Calculated properties

gaseous Ir(allyl)(CO)3⁺ (doublet, cation of: (allyl)tricarbonyliridium) was studied in ωB97X-D3(BJ), where its zero point energy (ZPE) equals 2.645 eV.

gaseous Mo(NtBu)F⁺ (triplet, cation of: (tert-butylimido)fluoromolybdenum) was studied in ωB97X-D3(BJ), where its zero point energy (ZPE) equals 3.514 eV.

gaseous TaBr2 (name: tantalum dibromide) was studied in ωB97X-D3(BJ) (remark: a ground state's spin is unsure), where its zero point energy (ZPE) equals 0.035 eV.

Within ωB97X-D3(BJ), gaseous SiH(OMe)⁺ (doublet, cation of: hydrido(methoxo)silicon) is found to have a zero point energy (ZPE) of 1.339 eV, a lowest vibrational frequency in the harmonic approximation of 80 cm^-1 and a highest normal-mode frequency (harmonic) of 3222 cm^-1.

Within ωB97X-D3(BJ), gaseous NiO (name: nickel monoxide) is found to have a zero point energy (ZPE) of 0.056 eV and a vibrational constant ω<sub>e</sub> of 906 cm^-1.

Within ωB97X-D3(BJ), gaseous Ga(SMe)3⁺ (doublet, cation of: tris(methanethiolato)gallium) is found to have a zero point energy (ZPE) of 3.202 eV.

Within ωB97X-D3(BJ), gaseous BCl2(OPh)⁺ (doublet, cation of: dichloro(phenoxy)borane) is found to have a zero point energy (ZPE) of 2.784 eV.

Within ωB97X-D3(BJ), gaseous TaF4(OSiMe3)⁺ (doublet, rearranged, cation of: tetrafluoro(trimethylsiloxo)tantalum) is found to have a zero point energy (ZPE) of 3.358 eV.

gaseous FeF2 (name: iron difluoride) was studied in ωB97X-D3(BJ), where its zero point energy (ZPE) equals 0.101 eV.

Within ωB97X-D3(BJ), gaseous c-C4H6F2 (name: 1,1-difluorocyclobutane) is found to have a zero point energy (ZPE) of 2.611 eV.

gaseous NiCl2(PH3) (name: dichloro(phosphine)nickel) was studied in ωB97X-D3(BJ), where its zero point energy (ZPE) equals 0.808 eV, its lowest vibrational frequency in the harmonic approximation equals 24 cm^-1 and its highest normal-mode frequency (harmonic) equals 2542 cm^-1.

gaseous Ir(acac)(C4H6) (name: (acetylacetonato)(butadiene)iridium) was studied in ωB97X-D3(BJ), where its zero point energy (ZPE) equals 5.549 eV.

gaseous Ge(NMe2)⁺ (singlet, cation of: (dimethylamido)germanium) was studied in ωB97X-D3(BJ), where its zero point energy (ZPE) equals 2.247 eV.

gaseous COCl2⁻ (doublet, anion of: carbonyl chloride) was studied in ωB97X-D3(BJ), where its zero point energy (ZPE) equals 0.206 eV.

gaseous Mo(CO)5⁻ (doublet, anion of: pentacarbonylmolybdenum) was studied in ωB97X-D3(BJ), where its zero point energy (ZPE) equals 1.098 eV.

Within ωB97X-D3(BJ), gaseous WF5(OEt)⁻ (doublet, anion of: ethoxopentafluorotungsten) is found to have a zero point energy (ZPE) of 2.206 eV.

Within ωB97X-D3(BJ), gaseous OsS (name: osmium monosulfide) is found to have a zero point energy (ZPE) of 0.035 eV and a vibrational constant ω<sub>e</sub> of 570 cm^-1.

gaseous CFI⁻ (doublet, anion of: fluoroiodomethylene) was studied in ωB97X-D3(BJ), where its zero point energy (ZPE) equals 0.094 eV.

gaseous GeFCl2 (name: dichlorofluorogermyl radical) was studied in ωB97X-D3(BJ), where its zero point energy (ZPE) equals 0.130 eV.

Within ωB97X-D3(BJ), gaseous InBr3(C2H4) (name: tribromo(ethylene)indium) is found to have a zero point energy (ZPE) of 1.525 eV.

gaseous GaMe(SH)⁻ (singlet, anion of: methyl(sulfanyl)gallium) was studied in ωB97X-D3(BJ), where its zero point energy (ZPE) equals 1.176 eV, its lowest vibrational frequency in the harmonic approximation equals 62 cm^-1 and its highest normal-mode frequency (harmonic) equals 3086 cm^-1.

gaseous Zr(MeCp) (name: (methylcyclopentadienyl)zirconium) was studied in ωB97X-D3(BJ) (remark: a ground state's spin is unsure), where its zero point energy (ZPE) equals 3.031 eV.

Within ωB97X-D3(BJ), gaseous Sb(SiH3) (name: (silyl)antimony) is found to have a zero point energy (ZPE) of 0.668 eV, a lowest vibrational frequency in the harmonic approximation of 334 cm^-1 and a highest normal-mode frequency (harmonic) of 2238 cm^-1.

Within ωB97X-D3(BJ), gaseous In(acac) (name: (acetylacetonato)indium) is found to have a zero point energy (ZPE) of 3.060 eV.